| crystal | symmetry | method | result |
|---|---|---|---|
| Sc5Mg4Ag | P4/mmm | r2SCAN | unscreened plasma energy of free electrons 3.68 eV; least unscreened plasma energy over polarisations 3.47 eV; lowest plasmon 11.68 eV; plasmonic quality −ε1/ε2 at 633 nm 0.20; sunlight absorbed by an opaque piece 42 %; daylight through a 10 nm film 30 % |
| ThSn2O6 | C2/m | r2SCAN | mean electron effective mass 0.42 electron masses |